First-principles data

MoOCl4(ads) → MoOCl3(ads) + Cl(ads) on Mo(110) at a Cl precoverage of 5.3 nm⁻², supercell area of 1.12 nm² by optB88-vdW//rev-vdW-DF2 (remark: the same calculation in rev-vdW-DF2 missed its lab check on clean surfaces' barriers; the layer rearranges into a higher form than its reference, and a lower one may exist; the clean surface's value is doubtful) => transition-state destabilisation relative to the clean surface, both energies referenced to the gas (positive = less stable) 1.87 eV
Ni2Si (No. 62), off-center H on Ni's site, Ni site, Wyckoff 4c, nearest neighbor Si, dNN = 2.32 Å by r²SCAN + defect scattering theory (remark: not checked against measurements) => average residual resistivity per at.% over crystal directions, dilute limit 11.5 μΩ cm per at.%, a-axis residual resistivity per atomic percent in the dilute limit 10.4 μΩ cm per at.%, b-axis residual resistivity per atomic percent in the dilute limit 11.0 μΩ cm per at.%, residual resistivity increase per at.% of defects along [001], dilute limit 12.9 μΩ cm per at.%
CH3C(CH)(CH3)NH2(ads) → CH3C(C)(CH3)NH2(ads) + H(ads) on the Ni(111) surface by harmonic transition-state theory on optB88-vdW//rev-vdW-DF2 (remark: the same calculation in rev-vdW-DF2 missed its lab check on barriers) => decadic logarithm of the forward rate coefficient in s⁻¹ at 200 °C 9.8, decadic logarithm of the forward rate coefficient in s⁻¹ at 300 °C 10.4, decadic logarithm of the forward rate coefficient in s⁻¹ at 400 °C 10.8, log10 of the reverse rate constant in s⁻¹ at 300 °C, per site at unit coverages 7.7
a-InGaZnO (In:Ga:Zn = 1:1:4) with one O atom replaced by Cl, threefold O site in the pristine host with Ga at 1.82 Å and Zn at 1.90 and 1.94 Å, EF = EC, ½Cl2 and ½O2 as references by HSE06 (relaxed in HSE06) (remark: a learned potential made the glass; not checked against measurements; one site in one model) => formation energy at charge +1 1.70 eV, formation energy at charge -1 2.34 eV
the gas-phase reaction [InCl2(OEt)]2 → 2 InCl2(OEt) by a collision-limit estimate on ωB97M(2)//PBE0-D3(BJ) (remark: not checked against measurements) => log10 of the upper limit to the high-pressure-limit rate constant (s⁻¹) at 200 °C -6.9, log10 of the upper limit to the high-pressure-limit rate constant (s⁻¹) at 300 °C -2.1, log10 of the upper limit to the high-pressure-limit rate constant (s⁻¹) at 400 °C 1.2
the reaction W(C6H6)2(g) + 4 SiH3Cl(g) → WSi2(s) + 2 SiCl2(g) + 6 C2H2(g) + 6 H2(g) by RPBE//rev-vdW-DF2 (remark: this method missed its lab check, putting depositions too far uphill) => electronic energy of reaction 11.95 eV, Gibbs free energy change at 200 °C for gaseous reactants and products each at 1 bar 4.78 eV, Gibbs free energy change at 300 °C for gaseous reactants and products each at 1 bar 3.45 eV, Gibbs free energy change at 400 °C for gaseous reactants and products each at 1 bar 2.11 eV
O interstitial in an electrode/dielectric/electrode stack of amorphous Ta2O5 between TiN(001), in the electrode, 2.2 Å from interface 1, 8.6×10¹³ cm⁻² by r2SCAN meta-GGA (remark: one site in one model; the defect moves or rebonds away from this site; the oxide holds a little charge at the Fermi level; only its sign was checked against measurements) => electron barrier shift (positive for an increase in effective work function) -0.03 eV
monoclinic HfO2 (No. 14), interstitial B atom, net spin moment: 0 μB for charge +3, 1 μB for charge +2, metastable defect configuration for charge +2 by r2SCAN meta-GGA (remark: one charge is never the lowest (negative U); the host also self-traps holes; such energies were too low in their lab check) => vertical emission energy for radiative capture of a hole by the defect in charge state +2 3.16 eV
amorphous Si3N4 with 4.3 NH2 and 4.3 NH per nm², reaction [C2H4S2]H* + MoCl5 → [C2H4S2]MoCl4* + HCl at a full inhibitor layer of 1,2-ethanedithiol (bound by ethanedithiol + NH2* → C2H5S2* + NH3; 3.4 per nm²), 1.16 nm² cell, gas at 10 Pa by transition-state theory on HSE06-D3(BJ)//r²SCAN+rVV10 (remark: not checked against measurements; its edge-sharing tetrahedra may be unusually reactive; one patch of a glass that a learned potential made; the reference layer relaxed to a lower form; the slab has a lower form; with estimated vibrations) => common logarithm of the net per-site reaction rate in s⁻¹ at 250 °C, competition from other reactions ignored 2.9, common logarithm of the net per-site reaction rate in s⁻¹ at 400 °C, competition from other reactions ignored 2.1, common logarithm of the net per-site reaction rate in s⁻¹ at 550 °C, competition from other reactions ignored 1.6
copper (110) surface, bare before adsorption, with 11.2 × 10¹⁴ F atoms/cm² adsorbed, 0.72 nm² supercell by r²SCAN+rVV10 (remark: a rebuilt layer, which a real surface needn't reach; from a provisional projection) => mean ICOHP in the starting surface of the copper–copper back bonds that remain intact, surface Cu subsequently bonded to 1 added F -0.83 eV, post-modification mean ICOHP of surviving Cu-Cu back bonds at surface Cu bonded to 1 added F -0.81 eV
Si(100)-(2×1) with two Cl atoms per dimer, one at each end, C atom (in C3H6O2; bonded to 3 H and C) of reacted EtCOOH (inserted into a surface Si-Si bond), surface concentration Γ = 0.85 nm⁻² by PBEsol ΔSCF on r²SCAN+rVV10 geometries (remark: other products may be lower) => EB(C 1s) (adsorbate-free surface E_vac = 0, calibrated to one experimental line) 290.20 eV
O interstitial in a TiN(001)/monoclinic HfO2(010)/TiN(001) stack containing 3.7 additional O per nm², in monoclinic HfO2, 10.4 Å from the outermost electrode plane at interface 1, 9.4×10¹³ cm⁻² by HSE06 hybrid DFT (remark: one site in one model; the defect moves or rebonds away from this site; a lone defect's would differ; only one void was searched; not checked against measurements) => defect formation energy at the electrode Fermi level, referenced to O2 molecules -0.70 eV
tetragonal (P42/nmc) phase of Hf0.5Zr0.5O2 doped with La on 12.5% of cation sites, with 3.12% of the O sites vacant for charge compensation, lattice-matched to the polar phase's (001) plane under 0% biaxial strain, own minimum-energy orientation, cation disorder from a single Hf14Zr14La4O62 SQS by DFT (PBEsol) (remark: not checked against measurements; the tetragonal cell is distorted, and is tetragonal only on average) => mean optical dielectric constant 5.26
reaction [WO2F4]²⁻ + HF ⇌ [WOF5(OH)]²⁻ in aqueous solution by ωB97M-V/SMD//B3LYP-D4 with 12 explicit outer waters (remark: not checked against measurements, and ωB97M-V/SMD's mean absolute error on binding constants is 1.8 log units) => decimal logarithm of the equilibrium constant K at 25 °C -8.6, standard Gibbs free energy of reaction at 25 °C 49.2 kJ mol⁻¹
polar Pca2₁ ZrO2 containing Y on 6.25% of cation sites together with compensating O-site vacancies on 1.56% of O sites, lattice-matched to the polar phase's (001) plane under -1% biaxial strain, own minimum-energy orientation, cation disorder from a single Zr30Y2O63 SQS by r²SCAN+rVV10 => Bader charge of Y (average) 2.24 e, Bader charge of Zr (average) 2.69 e, Bader charge of O (average) -1.35 e
the aqueous cleavage of the Si-Si bond of Si(SiH3)(PH2)(OH)-SiH3 (a cluster model of silicon with phosphorus) by F⁻, 3 further explicit waters, etchant at 1 mol/L, associative path by PBE0-D3(BJ)/SMD//B3LYP-D4 (remark: this method missed its lab check) => free energy of the product complex with respect to the isolated reactants at 25 °C -42.3 kJ mol⁻¹
antipolar orthorhombic (Pbca) HfO2 with Zr on 50% of the cation sites, with the dopants filling adjacent cation planes in turn, normal to the polar phase's a axis, stress-free, Hf16Zr16O64 cell by DFT (PBEsol) => shortest cell edge in the pseudocubic setting 5.006 angstrom, bpc (apc ≤ bpc ≤ cpc) 5.058 angstrom, longest edge of the pseudocubic cell 5.234 angstrom
β-Ga2O3 (No. 12), W substitutional on Ga, charge +2, spin 1/2, on the Ga site with 6 O at a mean 2.00 Å, about Cs symmetry, nucleus: Ga with 4 O at 1.82 to 1.89 Å, 3.38 Å from the atom with the most spin, mean of 2 alike by DD-PBE0 on HSE06 geometries => CQ(⁶⁹Ga) 25.3 MHz, atomic spin population (Voronoi partitioning) 0.007 electrons
parallel bilayer of CdI2-type ZnCl2 on H-MoTe2 in AbA BcA stacking, stacking notation starts at the bottom, capitals mark anions, common in-plane lattice imposed on the layers by r²SCAN+rVV10 (remark: not checked against measurements) => calculated Eg 1.20 eV
wurtzite AlN, N–N complex (N_i–N_i), global-minimum configuration found for each charge state by r2SCAN meta-GGA (remark: not checked against measurements) => V_rel (q = +1, EF = VBM) 18.7 Å^3, relaxation volume in charge state +1 with the Fermi level at the conduction band minimum 25.5 Å^3, dΔE_f/dε for (001) in-plane biaxial strain (positive in tension), q = +1, εF = 0 at the VBM -455 meV/%, rate of change of the formation energy with uniaxial-stress tensile strain along [100], q = +1, Fermi energy at the valence band edge, lowest value over orientations -249 meV/%, max ∂E_form/∂ε for [100] uniaxial stress, tension positive, maximum taken over orientations, charge state q = +1, εF = VBM -13 meV/%
gaseous H2S2⁻, doublet, anion of: disulfane by ωB97X-D3(BJ) => sum of Hirshfeld atomic charges within each SH group -0.50 e, Hirshfeld spin population per SH group 0.50
amorphous InGaZnO4 (cooled at 3 K/ps), O atom (bonded to 1 In, 1 Ga and 1 Zn; 3.89 Å from the defect) at interstitial H (charge +1; as a hydroxyl; nearest metals Zn at 2.4 Å, Zn at 2.5 Å, In at 2.7 Å, Ga at 2.7 Å and Zn at 2.8 Å) by r2SCAN meta-GGA (remark: such values missed their lab check; a learned potential made the glass; includes a lasting rearrangement of the glass) => ¹⁷O quadrupolar coupling constant C_Q 5.11 MHz, asymmetry ηQ of the quadrupole coupling tensor 0.34
Mo(NH2)Cl3* decomposition to Mo(NH)Cl3* + H* over Mo/N-terminated β-Mo2N(001) by harmonic transition-state theory on RPBE//rev-vdW-DF2 (remark: the program warned about an electronic state) => log10 of the reverse rate constant in s⁻¹ at 300 °C, per site at unit coverages 1.8
the fourth transition state in the aqueous cleavage of the Si-O bond of SiF3-OSi(OSiH3)3 (a cluster model of SiO2) by acid hydrolysis with H3O⁺, 3 further explicit waters, etchant at 1 mol/L, associative path; at this point: Si-O breaks by ωB97M-V/SMD//B3LYP-D4 => Wiberg bond index of the Si–O bond to the leaving group 0.27, intrinsic atomic orbital (IAO) charge on the Si center 2.05 e, IAO atomic charge on the departing O atom -0.85 e